Simulation summary

| Formula | Symmetry | Theory | Density of states within about 0.4 eV of the Fermi level [states/eV per atom] | Spin polarisation near the Fermi level [%] | Largest spin moment on one atom [μB] |
|---|---|---|---|---|---|
| Th2Co17 | R-3m | PBEsol | 1.231 | -57.28 | 1.615 |